First-principles data

crystal & symmetry & theory & result \\
\hline
TaNSe & R$\bar{3}$m & r2SCAN+rVV10 & quadrupole coupling size (N) 0.498 MHz; highest NQR line (N) 0.373 MHz; field gradient Vzz (Se) -4.21 ×10²¹ V/m²; field gradient's asymmetry (Se) 0.00 \\
Cu$_4$Mg$_8$Ca & I4/mmm & r²SCAN & quadrupole coupling size (Cu) 11.0 MHz; highest NQR line (Cu) 5.74 MHz \\